formula & system & method & remark & defect level (0/-1) above E$_{V}$ of a-ZrO$_{2}$ [eV] & (0/-1) charge transition level below the CBM of amorphous ZrO$_{2}$ [eV] & defect level (0/-1) above E$_{V}$ of a-Al$_{2}$O$_{3}$ [eV] & (0/-1) charge transition level below the CBM of amorphous Al$_{2}$O$_{3}$ [eV] \\
\hline
interstitial H near the interface of amorphous ZrO2 on amorphous Al2O3 & 2.7 Å into the amorphous Al2O3 from interface 1, bonded to 1 O at charge +1, bonded to 1 Al at charge -1 & HSE06 hybrid DFT & one site in one model; a metastable level; this method missed its lab check & 2.38 & 2.69 & 2.33 & 3.10 \\